DFT results

With MACE-MPA-0 (machine-learned potential), we obtain for a Zn-for-Pt substitution (Zn_Pt) in Mg₆PtIn₂ [P31m] (substituted fraction x = 1/6) a substitutional energy of 1.93 eV.
Calculations on a P-for-S substitution (P_S) in β-HgS [F4̄3m] (substituted fraction x = 1/16) with SevenNet-0 (machine-learned potential) yield a substitutional energy of 0.84 eV.